{"formula": "α-gallium(III) oxide", "xc": "derived from AMSET without the carriers' screening of phonons (r2SCAN's bands fitted to HSE06's, with spin-orbit coupling), and from the phonons' Boltzmann equation (r2SCAN)", "maximum p-type thermoelectric figure of merit at 600 K (κL scaled from 300 K)": 0.061}
{"formula": "tetragonal lithium magnesium indium telluride LiMg₂InTe₄", "sg": "I-42m", "xc": "derived from AMSET without the carriers' screening of phonons (r2SCAN's bands fitted to HSE06's, with spin-orbit coupling), and from the phonons' Boltzmann equation (r2SCAN+rVV10)", "maximum p-type thermoelectric figure of merit at 600 K (κL scaled from 300 K)": 0.196}
{"formula": "tetragonal silver aluminum tin selenide AgAlSnSe₄", "sg": "I-4", "xc": "derived from AMSET without the carriers' screening of phonons (r2SCAN's bands fitted to HSE06's, with spin-orbit coupling), and from the phonons' Boltzmann equation (r2SCAN)", "maximum p-type thermoelectric figure of merit at 600 K (κL scaled from 300 K)": 0.379}
{"formula": "chalcopyrite MgSiP2", "sg": "I-42d", "xc": "derived from AMSET without the carriers' screening of phonons (r2SCAN's bands fitted to HSE06's, with spin-orbit coupling), and from the phonons' Boltzmann equation (r2SCAN)", "maximum p-type thermoelectric figure of merit at 600 K (κL scaled from 300 K)": 0.084}